DFT results

Crystal; Space group; Case; Method; Mean outward NN displacement Δr around the defect [angstrom]; Maximum change in position of a host atom [angstrom]
Sb2S3 (antimony sulfide); R-3m; neutral S vacancy (3-fold site), 35-atom simulation cell, -0.5% equibiaxial strain parallel to (0001); PBE+D3(BJ); -0.126; 0.146
YSc2N3; P4/mmm; neutral antisite Y on the Sc sublattice (site 2 of 3), cell size N_atoms = 48; PBEsol; 0.068; 0.127
Sr2AsH; P4/mmm; neutral Sr vacancy, cell size N_atoms = 32; PBEsol; 0.168; 0.302
ZrTa2C3; P-3m1; neutral C vacancy (next to 3 Ta and 3 Zr), 24-atom cell; PBEsol; 0.056; 0.072